When La6GeBi2Te3 (space group C2/m) is calculated with r2SCAN+rVV10, the V/N is 34.2 Å³ per atom. When CsBa2LaBr8 (cesium barium lanthanum bromide) (space group Pmmm) is calculated with r2SCAN+rVV10, the electron effective mass me* along the a direction is 20 m₀. We ran DFT (r2SCAN) on Li4GaSbO6 (space group C2) and found that its number of electrons in occupied 5p states per Sb atom is 1.1, its mean energy of the filled antimony 5p states measured from the valence band edge is -4.01 eV, its number of electrons in occupied 2p states per O atom is 5.1 and its mean energy of the filled oxygen 2p states measured from the valence band edge is -1.80 eV. We ran DFT (r2SCAN) on Sc2TiCo2 (space group C2/c) and found that its PDOS(EF) of scandium 3d orbitals per eV per atom of Sc is 0.72, its PDOS(EF) of titanium 3d orbitals per eV per atom of Ti is 1.27 and its PDOS(EF) of cobalt 3d orbitals per eV per atom of Co is 0.49. We ran DFT (r2SCAN) on 119Sn Mössbauer spectroscopy of Mg-Pd-Sn compound Mg4PdSn3 (space group P4/mmm) and found that its average Mössbauer isomer shift (IS) referenced to CaSnO3 or SnO2 is 2.44 mm/s. When the Ni-Pd compound NiPd4 (space group R-3m) is calculated with DFT (r2SCAN), the interband part of Im ε(ω) at a photon energy of 3 eV is 11 and the interband part of Im ε(ω) at a photon energy of 5 eV is 5.0. We ran DFT (r2SCAN) on the Ti-Rh-Ga compound Ti4Rh5Ga (space group P4/mmm) and found that its volume-normalised absorption cross-section of a small spherical particle in water over 400–700 nm is 9.3 μm²/μm³ and its volume-normalised absorption cross-section of a small spherical particle in water over 700–1350 nm is 7.4 μm²/μm³. When Nb2FeB2 (niobium iron boride) (space group Cmmm) is calculated with DFT (r2SCAN), the magnetic moment on the niobium atom is -0.08 μ_B and the magnetic moment on the iron atom is 2.44 μ_B. When SiTe (space group Cm) is calculated with r2SCAN+rVV10, the number of electrons in occupied 3p states per Si atom is 2.6, the number of electrons in occupied 5s states per Te atom is 1.8, the mean energy of the filled tellurium 5s states measured from the valence band edge is -11.21 eV, the number of electrons in occupied 5p states per Te atom is 4.2 and the mean energy of the filled tellurium 5p states measured from the valence band edge is -2.86 eV. When LiSr2Be(B2O5)(BO3) (space group P21/c) is calculated with DFT (r2SCAN), the average QTAIM charge of Li is 0.89 e, the average QTAIM charge of Sr is 1.68 e, the average QTAIM charge of Be is 1.76 e, the average QTAIM charge of B is 2.41 e and the average QTAIM charge of O is -1.65 e. When the Ni-Rh compound NiRh2 (space group Immm) is calculated with hybrid DFT (HSE06), the calculated band-gap energy is 0.00 eV. We ran DFT (r2SCAN) on the Hf-Ta-Al compound HfTaAl2 (space group P4/mmm) and found that its reflectivity at 450 nm is 44 %, its reflectivity at 550 nm is 53 %, its reflectivity at 633 nm is 57 % and its reflectivity at 650 nm is 58 %. When blödite-type Na2Co(SO4)2·4H2O is calculated with hybrid DFT (HSE06), the calculated smallest valence-to-conduction band separation at the same k-point is 5.12 eV. We ran DFT (r2SCAN) on K2PuO3 (space group C2/m) and found that its effective density of states in the valence band at 300 K is 2.1e+20 cm⁻³, its separation of the two highest valence bands in the VBM spin channel is 0.15 eV and its magnitude of the VBM offset between spin channels is 2.06 eV. We ran DFT (r2SCAN) on Nb4GaC2As (space group P-6m2) and found that its shear modulus is 116 GPa, its E-modulus is 290 GPa, its Poisson's coefficient ν is 0.25, its density is 7.77 g/cc, its B is 196 GPa and its universal elastic anisotropy index is 0.58. We ran r2SCAN+rVV10 on Tl2MnSnSe4 (thallium manganese tin selenide) (space group I-42m) and found that its EFG Vzz (Sn) is -2.69 ×10²¹ V/m², its ηQ(Sn) is 0.01, its EFG Vzz (Se) is 27.5 ×10²¹ V/m² and its ηQ(Se) is 0.08.